Simulation summary

Crystal	Symmetry	System	lab value	Theory	Result
RhSi2Ti2	P4/mbm, no. 127	-	-	r2SCAN	lattice constant a 6.108 Å; lattice constant c 3.892 Å
Hg2PoTe	P4/mmm, no. 123	substitutional arsenic on the polonium site (AsPo), 1 in every 8 substituted	-	r2SCAN	lattice constant a 4.340 Å; lattice constant c 6.141 Å; mean distance from the doped site to its 6 nearest neighbours 2.876 Å; change in volume per atom -1.694 %
BrLiO2Po	P21/m, no. 11	-	-	HSE06	lattice constant a 6.384 Å; lattice constant b 4.085 Å; lattice constant c 7.200 Å; density 5.799 g/cm³; mean distance to the nearest neighbour 2.135 Å; β of the conventional cell 90.80 °
Ba6Ni5O15	R32	-	a = 9.889, c = 12.867 Å	r2SCAN	lattice constant a 9.931 Å; lattice constant c 12.74 Å